[PBE] NiAs-type LaI (11-20) surface, 9.9 Å film: work function Φ = 2.37 eV
[PW91] Y2Al3As2, (001) film, about 14 Å thick (on the ordered crystal's own axes), with Sb for the outermost As: work function Φ = 3.94 eV
[PBE] WC-type NbN (P-6m2), (11-20) surface, 8.9 Å film: work function Φ = 4.07 eV; vs measured: NbN (phase not stated): work function = 3.92 eV
[r²SCAN] Hf2TiC3 (1 1 0) surface (I4/mmm, tetragonal), 6.8 Å film: work function Φ = 3.96 eV